Task: estimate the PBE+D3 result for Va_Sb^{×} (site 1 of 3) in BiSb3Te6 (No. 8) (30-atom cell, from the pure elements).
Answer: ΔEf 1.9 eV

Q: What does PBE give for Si_Ge^{×} (site 7 of 11) in Ge11Si (No. 156) (36-atom cell, Ge-rich) (remark: doubtful: it includes the strain energy of another functional's geometry)?
A: The ΔEf is -0.2 eV.

Q: What does r2SCAN give for Va_Zr^{×} in ZrHf2C3 (No. 164) (24-atom cell, from the pure elements)?
A: The ΔEf is 9.7 eV.

Q: What does SevenNet-l3i5 (machine-learned potential) give for a neutral O vacancy (site 1 of 2) in In2O3 (Pbcn) (40-atom cell, O-rich)?
A: The ΔEf is 3.9 eV.

Q: What does PBE give for Se_Sn^{×} in stannite SnHgCu2Se4 (32-atom cell, from the pure elements)?
A: The ΔEf is 2.0 eV.

Q: What does PET-MAD-S 1.6 (machine-learned potential) give for Mg_i^{×} in Cu3Mg3As4 (No. 215) (40-atom cell, from the pure elements)?
A: The ΔEf is -1.6 eV.

Task: estimate the LDA result for Va_Mg^{×} (8-fold site) in CdMg3Li4 (No. 166) (32-atom cell, from the pure elements).
Answer: ΔEf 0.7 eV

Task: estimate the r2SCAN result for F_i^{×} in VZrF6 (No. 139) (32-atom cell, from the pure elements).
Answer: ΔEf -2.6 eV

Q: What does SevenNet-0 (machine-learned potential) give for F_i^{×} in AlIn2P3 (No. 156) (24-atom cell, from the pure elements)?
A: The ΔEf is -2.7 eV.

Q: What does PBE+D3(BJ) give for Al_As^{×} in aluminum arsenide (AlAs) (32-atom cell, Al-rich) (remark: doubtful: it includes the strain energy of another functional's geometry)?
A: The ΔEf is 3.0 eV.

Task: estimate the LDA result for Va_Mg^{×} (site 2 of 2) in Zn4Mg2S3Te3 (No. 156) (36-atom cell, from the pure elements) (remark: doubtful: it includes the strain energy of another functional's geometry).
Answer: ΔEf 4.5 eV

Q: What does MACE-MPA-0 (machine-learned potential) give for N_i^{×} in HfTi2CN2 (No. 164) (24-atom cell, from the pure elements)?
A: The ΔEf is 2.2 eV.

Q: What does r2SCAN give for Va_Si^{×} (site 1 of 2) in TiSi3O8 (No. 10) (48-atom cell, from the pure elements) (remark: doubtful: it includes the strain energy of another functional's geometry)?
A: The ΔEf is 15.2 eV.

Task: estimate the AM05 result for Va_As^{×} in Mg2RbAsSe (No. 119) (under -1% of biaxial strain in the (001) plane (on the ordered crystal's own axes), 25-atom cell, from the pure elements) (remark: doubtful: it includes the strain energy of another functional's geometry).
Answer: ΔEf 2.5 eV

Q: What does MACE-MPA-0 (machine-learned potential) give for O_i^{×} in hexagonal close-packed aluminum (36-atom cell, from the pure elements)?
A: The ΔEf is -3.9 eV.

Q: What does optB88-vdW give for a neutral Al-on-In antisite in InGaAl2O6 (R3) (40-atom cell, from the pure elements) (remark: doubtful: it includes the strain energy of another functional's geometry)?
A: The ΔEf is -4.1 eV.

Q: What does SevenNet-0 (machine-learned potential) give for P_Nb^{×} in niobium phosphide (NbP) (No. 109) (36-atom cell, Nb-rich)?
A: The ΔEf is 4.5 eV.

Q: What does optB88-vdW give for Va_Sn^{×} in CZTS (Cu2ZnSnS4) (No. 82) (32-atom cell, from the pure elements) (remark: doubtful: it includes the strain energy of another functional's geometry)?
A: The ΔEf is 2.9 eV.

Q: What does PBE+D3 give for Va_Mg^{×} (site 1 of 2) in Zn3Mg2O5 (No. 160) (30-atom cell, from the pure elements) (remark: doubtful: it includes the strain energy of another functional's geometry)?
A: The ΔEf is 8.6 eV.

Q: What does MACE-MPA-0 (machine-learned potential) give for a neutral Nb-on-Ta antisite in K3Ta2NbO9 (P4/mmm) (30-atom cell, from the pure elements) (remark: doubtful: the cells may differ in a second way, such as a distortion that only some of them made, so their differences needn't come from the stated change)?
A: The ΔEf is 1.1 eV.

Q: What does r2SCAN+D4 give for S_i^{×} in Zn4Se2STe (No. 6) (32-atom cell, from the pure elements) (remark: doubtful: it includes the strain energy of another functional's geometry)?
A: The ΔEf is 1.4 eV.

Q: What does SCAN give for Va_Sc^{×} in Al3ScO6 (No. 164) (40-atom cell, from the pure elements) (remark: doubtful: it includes the strain energy of another functional's geometry)?
A: The ΔEf is 14.2 eV.

Q: What does RPBE give for Va_O^{×} (site 3 of 5) in coesite (silica) (No. 15) (24-atom cell, O-rich) (remark: doubtful: it includes the strain energy of another functional's geometry)?
A: The ΔEf is 5.8 eV.

Q: What does LDA give for Va_V^{×} in VPb2AlO6 (No. 38) (40-atom cell, from the pure elements)?
A: The ΔEf is 11.1 eV.